Simulation summary

compound; space group; case; method; remark; E_form [eV]
HfZrTiN3; P3m1, #156; neutral N interstitial, (0001) biaxial strain ε = +1.5%, 24-atom cell, relative to the pure elements; LDA; doubtful: it includes the strain energy of another functional's geometry; 2.39
InAlSb2; R3m; neutral Sb-on-Al antisite, 28-atom cell, from the pure elements; MACE-MPA-0 (machine-learned potential); -; 1.06
AuCu3-type LuPd3; -; neutral Pd-on-Lu antisite, supercell size: 32 atoms, chemical potential limit: Pd-rich; MACE-MPA-0 (machine-learned potential); -; 0.20
L-antimony(III) oxyfluoride; -; neutral missing F atom, 24-atom cell, μ_i = μ_i(pure element); PBE+D3(BJ); -; 4.37
Ge2SbGaTe5; P3m1, #156; neutral Sb-on-Te antisite (next to 3 Ga), 36-atom cell, μ_i = μ_i(pure element); PET-OMat-S (machine-learned potential); doubtful: it includes the strain energy of another functional's geometry; 0.62
Nb2SC MAX phase; P63/mmc; neutral S vacancy, 32-atom cell, from the pure elements; SevenNet-0 (machine-learned potential); -; 1.92
ScTaCo2; P4/mmm, #123; neutral H interstitial, 32-atom cell, μ_i = μ_i(pure element); GGA-PBE; -; -0.49
CdI2-type hafnium disulphide; -; neutral S interstitial, Hf-rich chemical potentials, 27 atoms per supercell, biaxial ε_∥ = -1% in (0001); LDA; -; 4.22
ordered Ge0.4Si0.6; R3m, #160; neutral Si-on-Ge antisite (site 1 of 4), supercell size: 40 atoms, chemical potential limit: Ge-rich; LDA; doubtful: it includes the strain energy of another functional's geometry; -0.03
GeSi2; Imm2, #44; neutral H interstitial, supercell size: 30 atoms, chemical potential limit: Si-rich; LDA; doubtful: it includes the strain energy of another functional's geometry; 1.23
tantalum(IV) sulfide; -; neutral missing Ta atom in a sheet, supercell size: 36 atoms, chemical potential limit: Ta-rich; WC; doubtful: it includes the strain energy of another functional's geometry; 6.09
Sn3SSe5; P31m, #157; neutral H interstitial, 27-atom cell, μ_i = μ_i(pure element); rev-vdW-DF2; -; 0.33
ordered Sc0.25In0.5Al0.25N; C2/m, #12; neutral missing Sc atom, 32-atom cell, μ_i = μ_i(pure element); MACE-MPA-0 (machine-learned potential); -; 5.92
Be2Zn3Se2Te3; Cm, #8; neutral missing Be atom (next to 1 Se and 3 Te), 30-atom cell, μ_i = μ_i(pure element); MACE-MPA-0 (machine-learned potential); -; 2.03
Si3GeSn2; P3m1; neutral Ge-on-Si antisite (next to 3 Si and 1 Sn), 24-atom cell, from the pure elements; r²SCAN; -; -0.15
Al3AsSb2; Cm, #8; neutral missing Al atom (next to 1 As and 3 Sb), 30-atom cell, μ_i = μ_i(pure element); GGA-PBEsol; doubtful; 2.63
CoNiSi4; P4/mmm, #123; neutral Ni-on-Si antisite, 24-atom cell, μ_i = μ_i(pure element); GGA-PBEsol; -; 1.17
CdS; I-4m2; neutral Cd vacancy, under -0.5% of biaxial strain in the (001) plane, 32-atom cell, S-rich; PBE+D3(BJ); doubtful: it includes the strain energy of another functional's geometry; 2.90
ordered Ge1.5Si1.5N4; Pm, #6; neutral Ge-on-Si antisite (site 1 of 3), 28-atom cell, μ_i = μ_i(pure element); GGA-PBEsol; -; 2.37
ordered HfS0.5SeTe0.5; P3m1, #156; neutral S-on-Te antisite, 24-atom cell, μ_i = μ_i(pure element); r2SCAN+D3(BJ); -; -1.31
ordered AlTe0.25Se0.25S0.5; -; neutral missing S atom (site 2 of 2) in a sheet, 32-atom cell, μ_i = μ_i(pure element); MACE-MPA-0 (machine-learned potential); -; 2.89
germanium monotelluride; Cm, #8; neutral Ge-on-Te antisite, Ge-rich chemical potentials, 32 atoms per supercell, biaxial ε_∥ = -1.6% in (10-10); SCAN; doubtful: it includes the strain energy of another functional's geometry; 1.18
Al2Cu; P-3m1, #164; neutral O interstitial, supercell size: 27 atoms, chemical potential limit: Al-rich; MACE-MPA-0 (machine-learned potential); -; -3.99
CuAu-ordered AlGaAs2; P-4m2; neutral Al-on-Ga antisite, 64-atom cell, from the pure elements; PBEsol+D3; doubtful: it includes the strain energy of another functional's geometry; -0.24